SbTeSe (space group #12)
functional: PBEsol
atomic volume: 29.0 A^3/atom

Sc2ZnAl (space group #123), +2% equibiaxial strain in (110)
functional: LDA
calculated bandgap: 0.00 eV

Cs2Rb2I3Br (space group #8)
functional: r2SCAN
highest zone-center phonon frequency of the computed cell: 82.53 cm⁻¹
E_mix (ref. CsRbBr2 and CsRbI2, both P-6m2): 5.823 meV per atom

In3Al2As5 (space group #160), under an applied pressure of 1 GPa
functional: HSE06
frequency of the lowest Γ-point optical mode (negative values denote imaginary frequencies): 35.86 cm⁻¹

silicon-III, +1% equibiaxial strain in (110)
functional: SCC-DFTB (tight binding)
frequency of the lowest Γ-point optical mode (negative values denote imaginary frequencies): 171.4 cm⁻¹

La6MoO12 (space group #148)
functional: HSE06
calculated bandgap: 3.72 eV

La3NOS2 (space group #12), +0.75% [100]/[010] shear strain
functional: PBE0
calculated bandgap: 3.65 eV

AgPtCu (space group #129)
functional: MACE-MPA-0 (machine-learned potential)
formation energy per atom: -0.06 eV atom⁻¹

Y2Ag5PtP2 (space group Fmm2)
functional: PET-MAD-S 1.6 (machine-learned potential)
arithmetic mean of the Voigt and Reuss shear moduli: 35.17 GPa
VRH Young's modulus: 92.15 GPa
highest zone-center phonon frequency of the computed cell: 328.4 cm⁻¹
E_mix (ref. YPt3P and YAg3P, both P4mm): 19.83 meV per atom
isotropic Poisson ratio (VRH): 0.310
longitudinal sound speed in the polycrystalline material: 3.919 km/s

AgCNS (space group C2/c), +1.5% shear strain between [010] and [100]
functional: PBEsol
mean nearest-neighbour (NN) spacing: 1.524 Å
shortest bond length from Ag to its first coordination sphere: 2.098 Å
maximum first-shell bond length around silver: 2.106 Å

Mg5Ag (space group #155)
functional: HISS
calculated bandgap: 0.00 eV

MgCd3Te4 (space group #121)
functional: PBEsol
remark: without LO-TO splitting
highest-frequency Γ mode without LO–TO splitting: 247 cm⁻¹

H2Hg2O3 (space group #164)
functional: vdW-DF-cx
bulk modulus B_0: 63 GPa

In2Ga3SbAs4 (space group #160)
functional: SG4
formation energy per atom: -0.13 eV atom⁻¹

CaNiCu4 (space group P-6m2)
functional: HSE06
remark: doubtful: it includes the strain energy of another functional's geometry
formation energy per atom: -0.09 eV atom⁻¹

alpha-SnS (space group Pnma), +3% biaxial strain in the (001) plane
functional: MACE-MPA-0 (machine-learned potential)
strain energy per atom: 3.585 meV per atom
mean in-plane stress σ_∥ (positive = tensile): 0.726 GPa

Ni3Sn-type lanthanum trialuminide
functional: MS2
remark: doubtful
N(E) within ~0.2 eV of E_F: 0.297 states/eV per atom

ZnNiP (space group P4/nmm)
functional: HSE06
remark: without LO-TO splitting
highest-frequency Γ mode without LO–TO splitting: 396 cm⁻¹

Au3InBi2 (space group #139)
functional: r2SCAN
mass density: 12.55 g/cm3
mean nearest-neighbour (NN) spacing: 2.866 Å
a-axis lattice constant: 4.121 Å
c lattice constant: 17.52 Å
⟨d_NN⟩ (In site, 6-fold coordination): 2.895 Å

NaCl-type indium monotelluride
functional: PBEsol
remark: without LO-TO splitting
highest-frequency Γ mode without LO–TO splitting: 90 cm⁻¹

Mg5Se3Te2 (space group Imm2)
functional: PBEsol
conduction-band effective mass: 0.18 mₑ

Rb2PdSSe (space group #44)
functional: TASK
conduction-band effective mass: 0.90 mₑ

TiCo2Pt (space group #123), -0.75% equibiaxial strain in (001)
functional: WC
magnetic moment: 0.44 Bohr magnetons per atom

Nb4C2SiSn (space group #187)
functional: PBEsol
N(E) within ~0.2 eV of E_F: 0.477 states/eV per atom
arithmetic mean of the Voigt and Reuss shear moduli: 98.40 GPa
VRH Young's modulus: 252.9 GPa
elastic constant C11: 295.2 GPa
elastic constant C12: 125.9 GPa
elastic constant C13: 156.4 GPa